Simulation summary

r2SCAN+SOC run on V3W2Mo3 in Immm, (100) surface, 4.6 Å film finished: surface energy σ = 3.58 J/m^2
r2SCAN+rVV10 run on BPSe4(100) surface in I-4, tetragonal, 11.2 Å film (remark: doubtful: it includes the strain energy of another functional's geometry) finished: surface energy σ = 0.46 J/m^2